[HSE06] HfO2 (hafnium(IV) oxide) (space group Pca21), Y_Hf-V_O pair, energetically preferred configuration in each charge state (remark: not checked against measurements): lowest principal value of the defect elastic dipole, q = +1, Fermi energy at the valence-band maximum (expansion positive) = 3.7 eV, elastic dipole P_mid (intermediate eigenvalue, positive for outward expansion of the crystal), charge +1, EF = VBM = 7.0 eV, highest principal component of the elastic dipole tensor, P_max (charge state +1, Fermi level at the valence band maximum, positive for expansion of the host) = 10.7 eV